1. tetragonal TiAuAl (space group I4mm), (110) face, film 6.2 angstroms in thickness: EAM (force field) surface energy 1.06 J/m^2
2. La3Ag4Sn2Ge2 (space group C2/m), (110) surface, 12.9 Å film: DFT-PBEsol surface energy 1.15 J/m^2
3. rhombohedral Zr<sub>2</sub>TaMoC<sub>4</sub> (space group R3m), (11-20) face, film 8.0 angstroms in thickness: optB88-vdW (remark: doubtful: it includes the strain energy of another functional's geometry) surface energy 3.15 J/m^2
4. tetragonal Ti<sub>2</sub>Fe (space group I4/mmm), (110) face, film 8.3 angstroms in thickness: r2SCAN+rVV10 surface energy 2.35 J/m^2
5. tetragonal Nb<sub>8</sub>Sn (space group I4/mmm), (110) face, film 13.9 angstroms in thickness: HSE12 (remark: doubtful: it includes the strain energy of another functional's geometry) surface energy 2.80 J/m^2
6. orthorhombic Mo<sub>2</sub>Co<sub>3</sub>Si<sub>4</sub> (space group Imm2), (010) face, film 11.6 angstroms in thickness: SevenNet-l3i5 (machine-learned potential) surface energy 2.08 J/m^2
7. monoclinic V<sub>2</sub>W<sub>5</sub> (space group C2/m), (001) face, film 6.9 angstroms in thickness: r2SCAN+SOC (remark: doubtful: it includes the strain energy of another functional's geometry) surface energy 4.03 J/m^2
8. AlSb (space group P42/mnm), (100) surface, 11.2 Å film: optPBE-vdW (remark: doubtful: it includes the strain energy of another functional's geometry) surface energy 0.47 J/m^2
9. hexagonal Y<sub>3</sub>PdAl<sub>3</sub>Si<sub>2</sub> (space group P-62m), (10-10) face, film 5.9 angstroms in thickness: DFT-r2SCAN surface energy 1.32 J/m^2
10. tetragonal LaPb (space group I4<sub>1</sub>/amd), (001) face, film 11.0 angstroms in thickness: DFT-HSE06 (remark: doubtful: it includes the strain energy of another functional's geometry) surface energy 0.52 J/m^2
11. orthorhombic Ag<sub>4</sub>Cu (space group Cmcm), (001) face, film 6.0 angstroms in thickness: DFT (LDA) (remark: doubtful: it includes the strain energy of another functional's geometry) surface energy 1.54 J/m^2
12. Sc2Te3 (space group P21/m), (010) surface, 10.1 Å film: DFT-PBEsol surface energy 0.66 J/m^2
13. orthorhombic thallium triiodide (TlI<sub>3</sub>) (space group Pnma), (001) face, film 14.4 angstroms in thickness: PET-MAD-S 1.6 (machine-learned potential) surface energy 0.10 J/m^2
14. hexagonal Sc<sub>2</sub>CS (space group P6<sub>3</sub>/mmc), (11-20) face, film 3.4 angstroms in thickness: N12 (remark: doubtful: it includes the strain energy of another functional's geometry) surface energy 1.21 J/m^2
15. Fe2Rh3Cu (space group P-3m1), (10-10) surface, 10.8 Å film: DFT-HSE06 (remark: doubtful: it includes the strain energy of another functional's geometry) surface energy 2.27 J/m^2
16. monoclinic CsHSe (space group P2<sub>1</sub>/m), (110) face, film 10.8 angstroms in thickness: r2SCAN+SOC (remark: doubtful: it includes the strain energy of another functional's geometry) surface energy 0.09 J/m^2
17. cubic Cs<sub>2</sub>ScAgF<sub>6</sub> (space group Fm-3m), (110) face, film 9.5 angstroms in thickness: PET-MAD-S 1.6 (machine-learned potential) surface energy 0.41 J/m^2
18. tetragonal Ti<sub>2</sub>Nb (space group I4/mmm), (001) face, film 13.1 angstroms in thickness: HISS (remark: doubtful: it includes the strain energy of another functional's geometry) surface energy 1.76 J/m^2
19. MnPd2In (space group Fm-3m), (110) surface, 8.9 Å film: DFT-HSE06 (remark: doubtful: it includes the strain energy of another functional's geometry) surface energy 1.13 J/m^2
20. tetragonal MoRu<sub>2</sub>Ni<sub>2</sub> (space group I4mm), (110) face, film 5.5 angstroms in thickness: r2SCAN+rVV10 surface energy 3.08 J/m^2
21. tetragonal BeCu<sub>2</sub>I<sub>4</sub> (space group I-42m), (101) face, film 15.8 angstroms in thickness: DFT-PBEsol surface energy 0.14 J/m^2
22. Pd₂CeSi₂ (space group No. 139), (100)-oriented surface, 6.2 Å slab: SevenNet-l3i5 (machine-learned potential) surface energy 1.22 J/m^2
23. monoclinic La<sub>8</sub>Ag<sub>2</sub>Al (space group C2/m), (110) face, film 4.9 angstroms in thickness: DFT-r2SCAN surface energy 0.80 J/m^2
24. trigonal Pt<sub>2</sub>Al<sub>3</sub> (space group P-3m1), (11-20) face, film 4.2 angstroms in thickness: DFT-HSE06 (remark: doubtful: it includes the strain energy of another functional's geometry) surface energy 1.57 J/m^2